Calculated properties

compound & space group & theory & enthalpy of formation [eV per atom] \\
\hline
TaCoPd$_2$ & Amm2 & DFT-r2SCAN & -0.25 \\
NaY2SbO6 & R3 & DFT-r2SCAN & -2.81 \\